Simulation summary

Crystal & Case & Theory & Result \\
\hline
Re2 cluster adsorbed on clean MgO(100) & lowest-energy structure lying parallel to the surface & r2SCAN+rVV10 & shortest Re-Re distance within the cluster 2.14 Å; shortest distance to a surface O atom 2.12 Å; net Bader charge on the cluster -0.29 e; net Hirshfeld spin moment on the cluster 0.0 μB; adhesion energy against the free cluster frozen in this shape (positive if bound) 2.62 eV \\
Re_3 cluster adsorbed on Pt(111) & lowest-energy 3D or upright configuration & r2SCAN+rVV10 & shortest Re-Re distance within the cluster 2.29 Å; shortest distance to a surface Pt atom 2.40 Å; net Bader charge on the cluster 1.20 e; net Hirshfeld spin moment on the cluster 0.1 μB; adhesion energy against the free cluster frozen in this shape (positive if bound) 10.12 eV \\